At the LAK with a full core hole on r2SCAN geometries level, an O atom (neighbours Ga at 1.85 Å (which has 4 O), In at 2.07 Å (4 O), In at 2.16 Å (5 O); 2.84 Å from the defect) at an O vacancy (charge +2; the missing O was bonded to 1 In, 1 Ga and 1 Zn; nearest metals Ga at 1.8 Å, Zn at 1.8 Å, In at 2.2 Å, Zn at 2.8 Å and Zn at 3.3 Å) in low-density amorphous InGaZnO4 (5.53 g/cm³) (broadening width 1 eV, energies corrected to reproduce the experimental peak in ZnO) (remark: such values missed their lab check; a learned potential made the glass) shows an onset of the O K-edge absorption (where the cross-section reaches 0.25 Mb) of 531.20 eV, a centroid of the O K-edge absorption (over 528 to 548 eV) of 538.55 eV, a peak energy of the O K-edge absorption (1st of 4 peaks) of 532.7 eV, a peak energy of the O K-edge absorption (2nd of 4 peaks) of 537.7 eV, a peak energy of the O K-edge absorption (3rd of 4 peaks) of 540.5 eV and a peak energy of the O K-edge absorption (4th of 4 peaks) of 544.5 eV.